DFT results

Formula & Case & Method & Length of the new hydrogen–germanium bond in the reaction product [Å] \\
\hline
otherwise clean Si(001)-2×1, with its top layer of Ge & reaction SiHCl* → SiCl* + H* (decomposition of an adsorbed fragment; the group's H moves to a surface Ge atom that is two bonds from its site) bridging the two atoms of one dimer (Ge and Ge), 2.36 nm² cell & r2SCAN+rVV10 & 1.54 \\